Calculations on Zr₂N [P3̄m1] with SevenNet-0 (machine-learned potential) yield a formation energy of -1.26 eV per atom.

Calculations on Ba₂La₂O₂S₃ [C2/m] with vdW-DF yield a formation energy of -2.85 eV per atom.

With BEEF-vdW, we obtain for Mg3ZnSi2 [Pn-3m] a formation energy of -0.06 eV per atom.

Calculations on Na7SbO6 [R3] with DFT (r2SCAN) yield a formation energy of -1.59 eV per atom.

With r2SCAN+SOC, we obtain for NaGaIn₂Br₆ [R3̄] a formation energy of -1.09 eV per atom.

With hybrid DFT (HSE06), we obtain for Sb₂O₂Se [I4/mmm] (remark: doubtful: it includes the strain energy of another functional's geometry) a formation energy of -0.81 eV per atom.

Calculations on ZrCuAg [I4mm] with PET-OMAD-S (machine-learned potential) yield a formation energy of -0.08 eV per atom.

With DFT-PBEsol, we obtain for Lu₄CS₂ [Cmmm] a formation energy of -1.33 eV per atom.

With r2SCAN+SOC, we obtain for CuZnGe [F4̄3m] a formation energy of 0.03 eV per atom.

Calculations on In₄Al₃P₄As₃ [R3m] with MS2 (remark: doubtful: it includes the strain energy of another functional's geometry) yield a formation energy of -0.39 eV per atom.

With DFT-PBEsol, we obtain for Li2Ag2TiS4 [I-42m] a formation energy of -0.96 eV per atom.

Calculations on MnFe₂Ge [Fm3̄m] with hybrid DFT (HSE06) (remark: doubtful) yield a formation energy of 0.25 eV per atom.